Simulation summary

When MgCp2 adsorbed on Si(111), with one CH3 on each top Si atom (coverage 0.87 per nm², intact) is calculated with ωB97M-V//r²SCAN+rVV10 (remark: not checked against measurements), the adsorbate binding energy Eb (more negative = stronger binding) is -0.43 eV.

When SOCl2 adsorbed on α-quartz SiO2(0001) with 9.7 × 10¹⁴ geminal silanols per cm² (coverage 0.70 per nm², intact) is calculated with RPBE-D3//r²SCAN+rVV10 (remark: the same calculation in r2SCAN+rVV10 missed its lab check), the adsorbate binding energy Eb (more negative = stronger binding) is -0.29 eV.

We ran rev-vdW-DF2 on RuCpEt(CO)2 adsorbed on Mo(110), with half a layer of O in threefold hollows (2×1) (coverage 0.89 per nm², intact) (remark: not checked against measurements) and found that its adsorbate binding energy Eb (more negative = stronger binding) is -1.18 eV.

When Ga(acac)3 adsorbed on hydroxylated α-Al2O3(0001), with 15.3 bridging OH per nm² (coverage 0.73 per nm², intact) is calculated with HSE06-D3//r²SCAN+rVV10 (remark: not checked against measurements), the adsorbate binding energy Eb (more negative = stronger binding) is -1.18 eV.

When N2H4 adsorbed on Ru(0001) precovered with 9.8 O per nm² (1.02 nm² cell) is calculated with optB88-vdW//rev-vdW-DF2 (remark: the same calculation in rev-vdW-DF2 missed its lab check on clean surfaces), the adsorption energy ΔE_ads (exothermic negative) is -1.98 eV and the ΔE_ads relative to the clean surface (positive = weaker adsorption) is -0.30 eV.

When atomic F adsorbed on Ni/Si-terminated NiSi(010) (axes b < a < c) is calculated with r²SCAN+rVV10//rev-vdW-DF2 (remark: the same calculation in rev-vdW-DF2 missed its lab check), the adsorption energy ΔE_ads (exothermic negative) is -5.46 eV and the formation energy referenced to gas-phase HF and H2 is -1.79 eV.

When atomic H adsorbed on hydroxylated monoclinic ZrO2(-111), with 2.3 terminal OH, 2.3 bridging OH and 2.3 H2O per nm² (coverage 0.75 per nm²) is calculated with HSE06-D3//r²SCAN+rVV10 (remark: not checked against measurements), the adsorbate binding energy Eb (more negative = stronger binding) is -0.91 eV and the adsorption energy per half H2 molecule consumed, free H2 as reference is 1.35 eV.

We ran HSE06-D3//r²SCAN+rVV10 on WCl5 adsorbed on fluorinated monoclinic HfO2(-111), with 18.3 F per nm² (coverage 0.76 per nm², intact) (remark: not checked against measurements; the surface is metastable, as it has a lower form; a bond of the surface opens) and found that its adsorbate binding energy Eb (more negative = stronger binding) is -1.42 eV.